- HfNiAuAl intermetallic (space group P-3m1), (10-10) face, thickness t = 3.7 Å: WC D(E) averaged from about 0.2 eV below to about 0.2 eV above E_F 0.805 states/eV per atom
- SrRhNiSb2 (space group P4/nmm): DFT (r2SCAN) D(E) averaged from about 0.2 eV below to about 0.2 eV above E_F 0.695 states/eV per atom
- barium lanthanum oxide (BaLaO) (space group P4/nmm), Gd replacing La (Gd_La), site fraction 1/8: hybrid DFT (HSE06) (remark: doubtful: the cell isn't fully relaxed) substitution energy -0.1 eV
- Ba2HFBr2 (space group P-4m2), Se substituting for Br, 1 in 8: AM05 cell spin magnetic moment 1 μ_B, max. atomic spin moment m_s 0.646 μ_B
- RhPt2 intermetallic (space group I4_1/amd), (001) face, thickness t = 17.4 Å: hybrid DFT (HSE06) D(E) averaged from about 0.2 eV below to about 0.2 eV above E_F 1.212 states/eV per atom
- Na2HOBr (space group P21/m), (010) surface, 3.7 Å film: HISS+SOC (remark: doubtful: it includes the strain energy of another functional's geometry) surface energy per unit area 0.3 J/m2
- ruthenium boride (Ru3B) (space group Cmcm): hybrid DFT (HSE06) theoretical E_g 0.0 eV
- Zr2Ti3Si4 (space group P21/c), (010) surface, 13.5 Å film: DFT (PBEsol) surface energy per unit area 2.6 J/m2